Formula, Space group, Functional, Density of electronic states at εF [per eV per atom]
Pu2Ru2CP2, C2/m, DFT (r2SCAN), 0.61